Calculated properties

[DD-PBE0 on HSE06 geometries] beta-gallium oxide (No. 12), defect pair of a C-for-O substitution and a Li-for-Ga substitution, charge +1, spin 1/2, on the Ga site with 6 O at a mean 2.00 Å and the O site with 4 Ga at a mean 2.01 Å, about Cs symmetry, nucleus: Ga with 3 O at 1.83 to 1.84 Å and 1 C at 2.01 Å, 2.01 Å from the atom with the most spin (remark: this charge is never the stable one; the isotropic part lacks core polarization): Fermi contact term for ⁶⁹Ga = 388 MHz, ⁶⁹Ga anisotropic hyperfine parameter b (A∥ = a + 2b) = 18.5 MHz
[r²SCAN on HSE06 geometries] wurtzite gallium nitride, defect pair of an As-for-N substitution and a Fe-for-Ga substitution, charge -1, spin 2, about C1 symmetry, nucleus: Ga with 4 N at 1.90 to 1.96 Å, 3.26 Å from the atom with the most spin (remark: the isotropic part lacks core polarization; in a test radical the isotropic part was over 25% off the all-electron value): Fermi contact term for ⁶⁹Ga = 11.4 MHz, ⁶⁹Ga anisotropic hyperfine parameter b (A∥ = a + 2b) = 0.77 MHz